V_O–2H complex near the interface of a-Al2O3 on a-InGaZnO4 (distance from interface 1 into the amorphous Al2O3: 5.1 Å) was studied in DFT-r2SCAN (remark: one site in one model; a nearby site is lower; a lower state of another sort isn't counted; a lower structure may be missing; the passivant doesn't stay bonded at the defect; not checked against measurements), where its binding energy of 2 H atoms relative to separate interstitials 5.2 Å into amorphous Al2O3 (positive if bound), Fermi level at the amorphous InGaZnO4 valence-band edge equals -0.29 eV and its E_bind (>0 if bound) with respect to 2 separate H_i at 5.2 Å inside a-Al2O3, EF at the a-InGaZnO4 mid-gap equals -0.29 eV.